Simulation summary

Crystal	System	Functional	Remark	VDE (anion) [eV]
gaseous CoBr(CO)3	name: bromotricarbonylcobalt	PBE0-D3(BJ)//ωB97X-D3(BJ)	not checked against measurements	2.51